Calculated properties

We ran LAK on r2SCAN geometries on an O atom (of a hydroxyl; neighbours Ga at 1.86 Å (which has 4 O), Zn at 2.04 Å (4 O), Zn at 2.48 Å (5 O); H at 0.985 Å; 0.99 Å from the defect) at interstitial H (charge +1; as a hydroxyl; nearest metals Zn at 2.3 Å, Ga at 2.5 Å, Zn at 2.6 Å, Ga at 2.7 Å and Zn at 3.4 Å) in InGaZnO$_4$ in the amorphous phase (remark: such values missed their lab check; a learned potential made the glass; the sign means little, as η is near 1) and found that its C_Q(¹⁷O) is -5.64 MHz and its asymmetry η$_Q$ of the quadrupole coupling tensor is 0.90.